VZrTa3N5 (P3m1, no. 156)
functional: DFT (PBEsol)
resistivity at 300 K: 25.9 μΩ cm

InCdRbI6 (P312, no. 149)
functional: SevenNet-l3i5 (machine-learned potential)
volume: 49.0 Å³ per atom